Calculated properties

Ni3Pt12Al (P4/mmm); r2SCAN meta-GGA; DOS at EF 1.23 per eV per atom
Mg2NiGa (P6_3/mmc); r2SCAN meta-GGA; DOS at EF 0.30 per eV per atom
Ti6NbMo2 (P-3m1); r2SCAN meta-GGA; DOS at EF 1.01 per eV per atom
Ba2Pd4GaSn3 (P-4m2); r2SCAN meta-GGA; DOS at EF 0.64 per eV per atom
Mn2RuIr9 (P4/mmm); r2SCAN meta-GGA; DOS at EF 0.76 per eV per atom
Y8InSb3Te4 (R-3m); r2SCAN+rVV10; DOS at EF 0.30 per eV per atom
Y2NiIrSi4 (Amm2); r2SCAN meta-GGA; DOS at EF 0.38 per eV per atom
Mg2CuAgAs2 (Pm); r2SCAN meta-GGA; DOS at EF 0.029 per eV per atom